Simulation summary

When t-hafnium dioxide is calculated with PBE (remark: doubtful: it includes the strain energy of another functional's geometry), the energy relative to the Pca21 structure is 22.24 meV/atom.